{"compound": "LaAu₇Zn₅", "space_group": "C2", "system": "Pt substitutional on Au (PtAu) (next to 9 Au, 1 La and 4 Zn), 1 in 14", "method": "r²SCAN+rVV10", "density of electronic states g(E) within roughly 0.4 eV on either side of the Fermi level [states/eV per atom]": 0.327}
{"compound": "Rb₂NbF₆", "space_group": "P3̄m1", "system": "O substitutional on F (OF), 8.33% O", "method": "r²SCAN+SOC", "density of electronic states g(E) within roughly 0.4 eV on either side of the Fermi level [states/eV per atom]": 0.579}
{"compound": "Y₄PtAl₃", "space_group": "Pmm2", "system": "neutral missing Al atom (VAl) (site 1 of 3), 32-atom cell", "method": "DFT-PBEsol", "density of electronic states g(E) within roughly 0.4 eV on either side of the Fermi level [states/eV per atom]": 0.862}
{"compound": "ScIBr", "space_group": "P2₁/m", "system": "Se substitutional on Br (SeBr), 1 in 8", "method": "rVV10", "density of electronic states g(E) within roughly 0.4 eV on either side of the Fermi level [states/eV per atom]": 0.764}